First-principles data

compound; system; method; remark; result
reduced-density amorphous InGaZnO4 (ρ = 5.53 g cm⁻³); "O atom (bonded to 3 In; to 3 In and 1 Zn without the defect; 3.10 Å from the defect) at an O vacancy holding one H (charge -1; as H on metal; the missing O was bonded to 1 In and 2 Zn; nearest metals Zn at 1.2 Å, In at 1.9 Å, Zn at 2.1 Å, Ga at 3.1 Å and Zn at 3.7 Å)"; LAK on r²SCAN geometries; "such values missed their lab check; a learned potential made the glass; metals trap two of the electrons, and in HSE06 such forms are almost never as stable as charge +1; includes a lasting rearrangement of the glass; the sign means little, as η is near 1"; ¹⁷O quadrupole coupling C_Q (eQV_zz/h) 4.08 MHz
amorphous In-Ga-Zn oxide (In:Ga:Zn = 1:3:2); "O atom (bonded to 1 In, 1 Ga and 2 Zn; 2.75 Å from the defect) at interstitial H (charge -1; as a hydroxyl; nearest metals Zn at 2.4 Å, Zn at 2.5 Å, Zn at 2.8 Å, In at 2.9 Å and Ga at 2.9 Å)"; LAK on r²SCAN geometries; "such values missed their lab check; a learned potential made the glass; metals trap two of the electrons, and in HSE06 such forms are almost never as stable as charge +1"; ¹⁷O quadrupole coupling C_Q (eQV_zz/h) -2.54 MHz
In2O3 in the amorphous state; "O atom (bonded to 3 In; 3.16 Å from the defect) at an O vacancy holding two H (charge 0; as two H on metals; the missing O was bonded to 4 In; nearest metals In at 2.0 Å, In at 2.2 Å, In at 2.3 Å, In at 2.6 Å and In at 3.7 Å)"; LAK on r²SCAN geometries; "such values missed their lab check; a learned potential made the glass"; ¹⁷O quadrupole coupling C_Q (eQV_zz/h) 4.53 MHz
a-InGaZnO (In:Ga:Zn = 4:2:3); O atom (bonded to 1 In, 1 Ga and 1 Zn at 1.88 to 2.11 Å), defect-free, quenched sample 3; r²SCAN; "such values missed their lab check; a learned potential made the glass; the sign means little, as η is near 1"; "¹⁷O quadrupole coupling C_Q (eQV_zz/h) 4.07 MHz; quadrupolar asymmetry 0.96"
amorphous oxide of In and Ga in the atomic ratio 1:1; "O atom (bonded to 3 In and 1 Ga; 3.16 Å from the defect) at an O vacancy holding one H (charge +1; as H on metal; the missing O was bonded to 1 In and 3 Ga; nearest metals Ga at 1.8 Å, In at 2.0 Å, Ga at 2.5 Å, Ga at 2.7 Å and Ga at 3.0 Å)"; LAK on r²SCAN geometries; "such values missed their lab check; a learned potential made the glass"; ¹⁷O quadrupole coupling C_Q (eQV_zz/h) 3.46 MHz
a-InGaZnO (In:Ga:Zn = 4:1:1); O atom (bonded to 3 In and 1 Zn at 2.06 to 2.31 Å), defect-free, quenched sample 1; r²SCAN with semicore states; "such values missed their lab check; a learned potential made the glass"; ¹⁷O quadrupole coupling C_Q (eQV_zz/h) 2.95 MHz
a-InGaZnO (In:Ga:Zn = 3:1:2); O atom (bonded to 3 In and 1 Zn at 1.99 to 2.25 Å), defect-free, quenched sample 5; r²SCAN with semicore states; "such values missed their lab check; a learned potential made the glass"; ¹⁷O quadrupole coupling C_Q (eQV_zz/h) 1.93 MHz
a-InGaZnO (In:Ga:Zn = 2:2:1); O atom (bonded to 2 In, 1 Ga and 1 Zn at 1.81 to 2.51 Å), defect-free, quenched sample 8; HSE06 on r²SCAN geometries; "such values missed their lab check; a learned potential made the glass; the sign means little, as η is near 1"; ¹⁷O quadrupole coupling C_Q (eQV_zz/h) -2.61 MHz
amorphous In-Zn oxide (In:Zn = 1:3); "O atom (bonded to 2 In and 2 Zn; 2.59 Å from the defect) at interstitial H (charge -1; as H on metal; nearest metals Zn at 1.7 Å, Zn at 1.7 Å, Zn at 2.5 Å, Zn at 2.7 Å and Zn at 2.8 Å)"; LAK on r²SCAN geometries; "such values missed their lab check; a learned potential made the glass; usually not the lowest form at this charge"; ¹⁷O quadrupole coupling C_Q (eQV_zz/h) -2.70 MHz
a-InGaZnO (In:Ga:Zn = 1:4:1); "O atom (bonded to 1 In and 3 Ga; to 1 In and 2 Ga without the defect; 3.81 Å from the defect) at interstitial H (charge -1; as a hydroxyl; nearest metals Ga at 2.4 Å, Zn at 2.5 Å, Zn at 2.5 Å, Ga at 2.8 Å and In at 3.0 Å)"; HSE06 on r²SCAN geometries; "such values missed their lab check; a learned potential made the glass; it may ionize in a larger cell; metals trap two of the electrons, and in HSE06 such forms are almost never as stable as charge +1"; ¹⁷O quadrupole coupling C_Q (eQV_zz/h) 2.95 MHz
amorphous oxide of In and Ga in the atomic ratio 1:2; "O atom (bonded to 3 Ga; 2.50 Å from the defect) at an O vacancy holding two H (charge 0; as two H on metals; the missing O was bonded to 4 Ga; nearest metals Ga at 1.6 Å, Ga at 2.1 Å, Ga at 2.3 Å, Ga at 2.3 Å and Ga at 3.2 Å)"; HSE06 on r²SCAN geometries; "such values missed their lab check; a learned potential made the glass"; ¹⁷O quadrupole coupling C_Q (eQV_zz/h) 6.19 MHz
amorphous In-Ga-Zn oxide (In:Ga:Zn = 1:3:6); "O atom (bonded to 3 Ga; 3.34 Å from the defect) at interstitial H (charge +1; as a hydroxyl; nearest metals Zn at 2.4 Å, Ga at 2.4 Å, Ga at 2.5 Å, Ga at 2.5 Å and Zn at 2.6 Å)"; LAK on r²SCAN geometries; "such values missed their lab check; a learned potential made the glass; includes a lasting rearrangement of the glass"; ¹⁷O quadrupole coupling C_Q (eQV_zz/h) 5.72 MHz